{"formula": "A-type lanthanum oxide", "case": "V_O-Hf_La associate, charge +1, on the O site with 6 La at 2.73 Å, atom: Hf with 5 O at 2.04 to 2.20 Å, part of the defect", "xc": "DFT-r2SCAN", "remark": "leaves out electrons in basins with no nucleus", "net Bader charge on Hf in the ground state [e]": 2.07}
{"formula": "pristine (001) facet of m-HfO2", "case": "surface Hf atom (bonded to 5 O, and to O of the adsorbate; 1.3 Å below the adsorbate-free surface's top heavy atom) beside intact adsorbed Mo(CO)6, θ = 0.95 nm⁻²", "xc": "r2SCAN on r2SCAN+rVV10 geometries", "remark": "the surface is metastable, as it has a lower form; a bond of the surface opens", "Hf Bader charge (ground state) [e]": 2.62, "Bader charge of Hf with the core hole (hole charge included) [e]": 2.76}